Calculated properties

## MgCd2Se3 (space group C2/m, #12), (110) surface, slab thickness = 11.2 Å
hybrid DFT (HSE06) results
calculated lowest direct band-gap energy E_dir: 1.626 eV

## SbVO4 (space group P2_1/c, #14), (001) surface, slab thickness = 5.2 Å
hybrid DFT (HSE06) results
remark: not the ground state
calculated lowest direct band-gap energy E_dir: 2.602 eV
max. atomic spin moment m_s: 0.000 μ_B

## CaAlSiN3 (calcium aluminum silicon nitride) (space group P2_1, #4), (100) surface, slab thickness = 4.9 Å
r²SCAN+D3(BJ) results
calculated lowest direct band-gap energy E_dir: 2.451 eV
lab value: bulk CaAlSiN3 (orthorhombic, Cmc21): band gap = 4.91 eV

## MgHfAs2, (11-20)-oriented film, approximately 8 Å thick, indexed in the ordered unit cell, with P on the outermost As sites
hybrid DFT (HSE06) results
calculated lowest direct band-gap energy E_dir: 0.606 eV

## In2SeS (space group Pmn2_1, #31), freestanding sheet, 1L nanosheet
HSE06+D3 results
calculated lowest direct band-gap energy E_dir: 2.588 eV

## YSeF (space group P63/mmc)
HISS+SOC results
calculated lowest direct band-gap energy E_dir: 3.988 eV

## In4P3As (space group P3m1, #156), (11-20) surface, slab thickness = 8.4 Å
PBEsol+D3(BJ) results
calculated lowest direct band-gap energy E_dir: 1.440 eV

## K2NiF4-type calcium orthosilicate, (100) surface, slab thickness = 7.1 Å
hybrid DFT (HSE06) results
calculated lowest direct band-gap energy E_dir: 4.513 eV